First-principles data

[r2SCAN+rVV10] one Ru atom on free-standing pristine monolayer 1T-HfS2, at the transition state for passing through: atom–sheet distance, measured from the sheet's mid-plane = 0.46 Å, q_Bader(Ru) = -0.06 e, atomic moment of ruthenium by Hirshfeld analysis = 0.05 μB, total spin moment of the cell = 0 μB, d_min(Ru–S) = 2.34 Å, d_min(Ru–Hf) = 2.40 Å
[r2SCAN+rVV10] one Re atom on a free-standing pristine PtSe2 monolayer with the octahedral 1T structure, at its energetically most favourable site: atom–sheet distance, measured from the sheet's mid-plane = 0.38 Å, q_Bader(Re) = 1.05 e, atomic moment of rhenium by Hirshfeld analysis = 1.71 μB, total spin moment of the cell = 3 μB, d_min(Re–Se) = 2.40 Å, d_min(Re–Pt) = 2.46 Å